Simulation summary

ZrNb3 (space group Immm); r2SCAN meta-GGA; colour CIELAB (L*): 79; colour CIELAB (a*): 3; colour CIELAB (b*): 2; colour CIELAB (C*): 4
Y2SnAs (space group R-3m, #166); r2SCAN+rVV10; colour CIELAB (L*): 69; colour CIELAB (a*): -3; colour CIELAB (b*): 0.00; colour CIELAB (C*): 3